Computed values

r2SCAN+rVV10 predicts that hexagonal Ti2AlC(0001) on a cubic ScAuSn(110) substrate (remark: this method failed a lab check: work of separation) has an interface separation energy of 3.57 J/m2.
DFT (r2SCAN) gives the aluminum fluoride(211) surface (space group P4/nmm, #129) a surface energy per unit area of 1.17 J/m2.